Calculated properties

HSE gives tetragonal Hf4NiSi in P4/mcc a calculated band gap of 0.00 eV.
HSE gives the tetragonal ordered In0.8Ga0.2As0.8Sb0.2 (100) surface in I-4m2 (d_slab = 6.5 Å) (remark: doubtful: it includes the strain energy of another functional's geometry) a surface energy γ of 0.54 J/m².
r2SCAN+D3(BJ)-ATM gives a neutral Cl vacancy defect (2-fold site) in monoclinic AgCl3K in C2/c (supercell size: 30 atoms, reference: pure elements) (remark: doubtful: it includes the strain energy of another functional's geometry) a defect formation energy of 1.28 eV.
r²SCAN gives Ga substituting for B in rhombohedral BCa2Ir in R3m (sublattice concentration 1/13) (remark: doubtful) a ΔE_sub of -0.65 eV.